r2SCAN + spin-orbit coupling predicts that Li4NCl [R-3m] has a valence-band spin splitting of 0.00 meV, a spin-splitting parameter α of the valence band of 0.00 eV Å, a spin-orbit-induced spin splitting in the conduction band of 0.00 meV and a linear spin-splitting coefficient of the conduction band of 0.00 eV Å.